Calculated properties

Q: What does r2SCAN+rVV10 give for the reaction RuO4 → RuO3* + O* at a full inhibitor layer of hexafluoroacetylacetone (enol) (bound by Hhfac → C5HO2F6* + ½ H2; 2.5 per nm²) on bare Ru(0001) (1.57 nm² cell) (remark: not checked against measurements; other bonds change too)?
A: The reaction energy to the adsorbed products, relative to the separated reactants is -4.38 eV.